Simulation summary

Tl2ZnI4 (P21) / r2SCAN and r2SCAN+rVV10 (remark: signs depend on the cell's orientation) / electrons' part of the Pockels coefficient (r22): 1.67 pm/V / electrons' part of the Pockels coefficient (r32): -0.66 pm/V / electrons' part of the Pockels coefficient (r43): -0.69 pm/V / electrons' part of the Pockels coefficient (r12): -0.34 pm/V / electrons' part of the Pockels coefficient (r61): -0.35 pm/V / electrons' part of the Pockels coefficient (r52): 0.04 pm/V
hexagonal As4 Ba3 P2 Sr3 (P-62m, no. 189) / r2SCAN and r2SCAN+rVV10 (remark: signs depend on the cell's orientation) / electrons' part of the Pockels coefficient (r11): 1.32 pm/V
tetragonal zinc beryllium oxide Zn3BeO4 (I-42m, no. 121) / DFT-r2SCAN (remark: signs depend on the cell's orientation) / electrons' part of the Pockels coefficient (r63): -1.34 pm/V / electrons' part of the Pockels coefficient (r41): -1.34 pm/V
orthorhombic scandium indium telluride ScInTe3 (Cmc21, no. 36) / r2SCAN and r2SCAN+rVV10 (remark: signs depend on the cell's orientation) / electrons' part of the Pockels coefficient (r33): 2.29 pm/V / electrons' part of the Pockels coefficient (r51): -2.31 pm/V / electrons' part of the Pockels coefficient (r23): -1.96 pm/V / electrons' part of the Pockels coefficient (r13): -2.57 pm/V / electrons' part of the Pockels coefficient (r42): -1.31 pm/V
triclinic P1 S1 Sb1 (P1, no. 1) / r2SCAN and r2SCAN+rVV10 (remark: signs depend on the cell's orientation) / electrons' part of the Pockels coefficient (r21): 1.48 pm/V / electrons' part of the Pockels coefficient (r33): 2.45 pm/V / electrons' part of the Pockels coefficient (r22): -0.28 pm/V / electrons' part of the Pockels coefficient (r11): -1.34 pm/V / electrons' part of the Pockels coefficient (r62): 1.31 pm/V / electrons' part of the Pockels coefficient (r41): 0.69 pm/V
NaSm3GeS7 (P63) / DFT-r2SCAN (remark: signs depend on the cell's orientation) / electrons' part of the Pockels coefficient (r13): -0.28 pm/V / electrons' part of the Pockels coefficient (r33): 0.01 pm/V / electrons' part of the Pockels coefficient (r41): 0.00 pm/V / electrons' part of the Pockels coefficient (r51): -0.27 pm/V
half-Heusler TiNiSn (F-43m) / DFT-r2SCAN (remark: signs depend on the cell's orientation) / electrons' part of the Pockels coefficient (r41): 0.20 pm/V
IrSiS (P21) / DFT-r2SCAN (remark: signs depend on the cell's orientation) / electrons' part of the Pockels coefficient (r22): -2.63 pm/V / electrons' part of the Pockels coefficient (r61): -0.37 pm/V / electrons' part of the Pockels coefficient (r12): -0.37 pm/V / electrons' part of the Pockels coefficient (r43): 0.09 pm/V / electrons' part of the Pockels coefficient (r63): -0.04 pm/V / electrons' part of the Pockels coefficient (r32): 0.09 pm/V